Computed values

Sc4N3Br (P63/mmc) | r²SCAN+rVV10 | bulk modulus: 136 GPa
K₂Cu₂Pt₃S₈ (C2/m, monoclinic) | DFT-r2SCAN | bulk modulus: 47 GPa
BaGaC3 (P6/mmm) | r²SCAN+rVV10 | bulk modulus: 103 GPa
BaSr3Ga2Nb2O12 (P4/nmm) | DFT-r2SCAN | bulk modulus: 176 GPa
ErCuW₂O₈ (P2/c, monoclinic) | DFT-r2SCAN | bulk modulus: 109 GPa
Ba21OSe6S8F12 (P-31m) | DFT-r2SCAN | bulk modulus: 47 GPa
NbKrF₇ (P2₁/c, monoclinic) | r²SCAN+rVV10 | bulk modulus: 13 GPa
Ba₉Ca₃La₄Fe₈O₃₀ (P1, triclinic) | r²SCAN+U | bulk modulus: 99 GPa
Zn₂Ga₂S₅ (P2₁, monoclinic) | DFT-r2SCAN | bulk modulus: 48 GPa
Ga₂SiO₄ (Pna2₁, orthorhombic) | DFT-r2SCAN | bulk modulus: 37 GPa
Zn₅Al₈ (I4/m, tetragonal) | DFT-r2SCAN | bulk modulus: 89 GPa
HfZrO₄ (P1̄, triclinic) | DFT-r2SCAN | bulk modulus: 198 GPa
Zn₅In₂Sn₅N₁₂ (Pc, monoclinic) | r²SCAN+rVV10 | bulk modulus: 153 GPa
Ta₆NbVP₈ (Pmm2, orthorhombic) | DFT-PBEsol | bulk modulus: 213 GPa
MnPtAl (P6₃/mmc, hexagonal) | DFT-r2SCAN | bulk modulus: 154 GPa
NaFeTiO4 (Pmc21) | r²SCAN+U | bulk modulus: 151 GPa